When the As-O pair (As_Si–O_i) in 4H-SiC (P6_3mc) (4H polytype, charge 0, spin 1/2, on the quasi-cubic site of Si, about C1 symmetry, nucleus: As with 4 C at 1.89 to 1.92 Å, part of the defect, 3.66 Å from the atom with the most spin) is calculated with r2SCAN on HSE06 geometries (remark: this charge is never the stable one; probably depends on the cell's size), the quadrupole coupling eQVzz/h of ⁷⁵As is -28.0 MHz and the net spin on the atom (in its Voronoi cell) is 0.008 electrons.

When the removal of one surface atom as Ni(g) on clean NiSi(010) (Pnma setting, b the shortest axis) (surface area of 1.13 nm² per cell) is calculated with rev-vdW-DF2//r2SCAN+rVV10 (remark: not checked against measurements; an upper bound), the removal energy (at the easiest site found, with any ligands taken from the surface) is 5.89 eV.

When an O atom (bonded to C and Hf, and to Mo of the surface) of intact adsorbed Hf(OMe)4 on O-covered Mo(110) (0.50 ML, threefold sites, 2×1) (coverage = 0.89/nm2) is calculated with RPBE ΔSCF on r2SCAN+rVV10 geometries (remark: its lab check passed, but had no case like this), the core-level O 1s binding energy (from the Fermi level, calibrated to one measured line) is 531.50 eV.

When the gas-phase ion-pair formation e⁻ + Ga(SiMe3)Cl2 → GaCl2⁻ + SiMe3⁺ + e⁻ is calculated with B2GP-PLYP-D3(BJ)//ωB97X-D3(BJ) (remark: not checked against measurements), the thermochemical threshold energy at 0 K is 6.31 eV.

When TaNCl2 on N-terminated ε-TaN(10-11) is calculated with r2SCAN+rVV10//rev-vdW-DF2 (remark: the same calculation in rev-vdW-DF2 missed its lab check; some starts fell apart, so it may be short-lived), the formation energy (against Ta(s), HCl(g), NH3(g) and H2(g)) is -5.77 eV.

When an N atom (bonded to 2 C and Si, and to Si of the surface; one of 2 alike) of intact adsorbed SiMe2(NMe2)2 on adsorbate-free CoSi2(111) cut to expose an intact Si-Co-Si sandwich layer (coverage = 0.91/nm2) is calculated with RPBE ΔSCF on r2SCAN+rVV10 geometries (remark: not checked against measurements), the core-level N 1s binding-energy shift (relative to N bonded to 2 C and Si in gaseous SiMe2(NMe2)2, after adding the adsorbate-free surface's work function) is 1.53 eV.

We ran r2SCAN with a full core hole on an O atom (neighbours Zn at 2.01 Å (which has 4 O), In at 2.12 Å (5 O), In at 2.21 Å (6 O), In at 2.33 Å (6 O)) in amorphous In-Ga-Zn oxide (In:Ga:Zn = 4:2:3) (defect-free, quenched sample 1, 1 eV broadening, energy scale calibrated to ZnO's measured peak) (remark: not checked against measurements; a learned potential made the glass) and found that its peak cross-section of the O K-edge absorption (1st of 2 peaks) is 1.15 Mb and its peak cross-section of the O K-edge absorption (2nd of 2 peaks) is 0.88 Mb.

We ran DFT-r2SCAN on interstitial F in Ru2Al3 (I4/mmm) (most stable site, F next to 3 Al and 1 Ru, F taken from F2 gas) (remark: not checked against measurements) and found that its solution energy (without zero-point energy) is -0.30 eV and its solution energy (with zero-point energy) is -0.28 eV.

When (cyclopentadienyl)tris(dimethylamido)hafnium adsorbed on a full inhibitor layer of methanethiol (bound by MeSH → CH3S* + ½ H2; 6.1 per nm²), less one molecule per cell, on clean Cu(111) surface (A = 1.48 nm², P = 10 Pa) is calculated with transition-state theory on rev-vdW-DF2//r2SCAN+rVV10 (remark: not checked against measurements; with estimated vibrations), the log10 of the equilibrium fractional coverage by the intact molecule, ignoring reactions (250 °C) is -8.8.

We ran rev-vdW-DF2 on the Be(BH4)2 crystal (structural motif: chains, space group: I41cd, formula units per primitive cell: 8) (remark: this method missed its lab check on differences between like compounds; melting and decomposition are ignored; this functional's sublimation energies depend on the pseudopotentials) and found that its log10 of the vapor pressure in Pa (-25 °C) is -0.8, its log10 of the vapor pressure in Pa (25 °C) is 1.9, its log10 of the vapor pressure in Pa (75 °C) is 3.8 and its sublimation temperature at a vapor pressure of 1 Torr is 303 K.

When wurtzite GaN with Sc on 41.7% of the cation sites ((0001) film at 0% biaxial strain, one quasi-random Ga28Sc20N48 cell, uniform polarization reversal through the layered hexagonal structure) is calculated with DFT-r2SCAN (remark: not checked against measurements), the switching barrier is 266.2 meV per formula unit and the energy of the reversed state relative to the start, with the dopants left in place is -1.4 meV per formula unit.

When an O atom (bonded to 4 In; 3.95 Å from the defect) at an O vacancy (charge 0; the missing O was bonded to 2 In and 2 Zn; nearest metals In at 1.7 Å, Zn at 1.9 Å, In at 2.1 Å, Zn at 2.1 Å and Ga at 3.4 Å) in a-InGaZnO4 at a low density of 5.24 g/cm³ is calculated with DFT-r2SCAN (remark: such values missed their lab check; a learned potential made the glass), the quadrupole coupling C_Q of ¹⁷O is -2.25 MHz and the field-gradient asymmetry η is 0.55.

We ran rev-vdW-DF2//r2SCAN+rVV10 on the reaction O-H* + MoO2Cl2 → O-MoO2Cl* + HCl at a full inhibitor layer of hexamethyldisilazane (bound by SiMe3(NHSiMe3) + H* → SiC3H9* + SiC3H11N; 2.8 per nm²) on non-crystalline SiO2 with 4.1 surface OH groups per square nanometer (A = 1.45 nm² per cell) (remark: not checked against measurements; one patch of a glass that a learned potential made; the slab has a lower form) and found that its transition-state energy (relative to the separated reactants) is 0.99 eV, its activation barrier (from the adsorbed state) is 1.32 eV, its reaction energy (from the separated reactants to the adsorbed products) is 0.34 eV and its reaction energy (from the separated reactants to the separated products) is 0.50 eV.

We ran DD-RSH-CAM on interstitial F in zircon-type HfSiO4 (remark: a lower state may be missing; this method missed its lab check) and found that its transition level above valence band (+2/+1) is 1.88 eV, its transition level below conduction band (+2/+1) is 6.99 eV, its transition level above valence band (+1/-1) is 3.39 eV and its transition level below conduction band (+1/-1) is 5.47 eV.

We ran LAK on substitutional N on the C site in the Ti3AlC(001)/m-HfO2(001)/Ti3AlC(001) metal–insulator–metal stack (located in the electrode at a distance of 2.1 Å from interface #1, CN = 6 (Ti), areal concentration 7.5×10¹³ cm⁻²) (remark: one site in one model; only its sign was checked against measurements) and found that its shift of the electron barrier (positive if the effective work function rises) is 0.03 eV.

We ran scalar-relativistic PBE0 on an isolated pair of neutral Ge and Rh atoms (lowest electronic state found, relative to the separate atoms) (remark: not checked against measurements) and found that its interaction energy (1.3 Å apart) is 35.35 eV, its interaction energy (1.4 Å apart) is 20.23 eV, its interaction energy (1.5 Å apart) is 10.73 eV, its interaction energy (1.6 Å apart) is 4.781 eV, its interaction energy (1.8 Å apart) is -1.096 eV and its interaction energy (2 Å apart) is -2.941 eV.

When the reaction CH3* + H* → CH4(g) (recombinative desorption) at facing atoms of two dimer rows (Si-CH3 and Si-H) on otherwise clean Si(001)-2×1 (2.36 nm² cell) is calculated with r2SCAN+rVV10 (remark: a bare dimer is flat rather than buckled in some state; a state with two lone dangling bonds may have a lower, spin-polarized form), the zero-point correction to the reaction energy (to the separated products) is 0.00 eV.

We ran DFT-HSE06 on interstitial S in Ge (at the global minimum of its migration energy profile) (remark: the same calculation in r2SCAN missed its lab check) and found that its lowest principal value of the elastic dipole (positive if it expands the crystal) (charge 0) is 3.7 eV, its middle principal value of the elastic dipole (positive if it expands the crystal) (charge 0) is 5.5 eV and its highest principal value of the elastic dipole (positive if it expands the crystal) (charge 0) is 22.8 eV.

When OH⁻-induced rupture of the Si–Si bond in the model SiGe cluster Si(GeH3)(SiH3)(OH)-SiH3 in water (explicit solvation by 3 further H2O, 1 mol dm⁻³ etchant, by an associative mechanism) is calculated with B3LYP-D4/C-PCM (remark: this method missed its lab check), the Gibbs energy rise at 25 °C (between the two points that set ωB97M-V's barrier) is 68.1 kJ/mol.

We ran B2GP-PLYP-D3(BJ)//ωB97X-D3(BJ) on the gas-phase ion-pair formation e⁻ + Ga(SMe)3 → Ga(SMe)2⁺ + SMe⁻ + e⁻ (remark: not checked against measurements) and found that its thermochemical threshold energy at 0 K is 8.30 eV.

When the gas-phase reaction Si(NEt2)4 → SiH(NEt2)3 + EtN=CHMe is calculated with PBE0-D3(BJ) (remark: not checked against measurements), the reaction enthalpy at 298 K is 147.2 kJ/mol and the reaction entropy at 298 K and 1 bar is 241 J/(mol K).

When the formation of [Mo(H2PO4)(H2O)5]²⁺ from [Mo(H2O)6]³⁺ and H2PO4⁻ in aqueous solution with release of H2O (ligand, in any protonation state: phosphate) is calculated with ωB97M-V/SMD//B3LYP-D4 with 12 explicit outer waters (remark: this method missed its lab check; the method's mean absolute error on like measurements is 1.8 log units), the log10 of the binding constant at 25 °C is 3.7 and the standard Gibbs energy of reaction at 25 °C is -21.3 kJ/mol.

We ran r2SCAN+rVV10 on Ce-doped tetragonal HfO2 (P42/nmc) with 6.25% of the cation sites substituted (zero stress, one Hf30Ce2O64 special quasirandom structure (SQS)) (remark: this method missed its lab check) and found that its energy relative to the polar Pca21 phase is 67.2 meV per formula unit.

We ran LAK on r2SCAN geometries on a Ga atom (bonded to 4 O; 3.73 Å from the defect) at an O vacancy holding one H (charge +1; as H on metal; the missing O was bonded to 1 In, 1 Ga and 2 Zn; nearest metals Zn at 2.0 Å, Zn at 2.0 Å, Ga at 2.2 Å, In at 2.9 Å and Zn at 3.1 Å) in amorphous In-Ga-Zn oxide (In:Ga:Zn = 2:1:2) (remark: such values missed their lab check; a learned potential made the glass; includes a lasting rearrangement of the glass) and found that its quadrupole coupling C_Q of ⁷¹Ga is -21.1 MHz.